First-principles data

[DFT-r2SCAN] In-Ga-Zn oxide (amorphous, 1:1:2 metal atomic ratio), In atom (bonded to 6 O at 2.11 to 2.48 Å), defect-free, quenched sample 6 (remark: such values missed their lab check, which had only other elements; a learned potential made the glass): quadrupole coupling constant C_Q of ¹¹⁵In = 200 MHz, quadrupolar asymmetry parameter ηQ = 0.45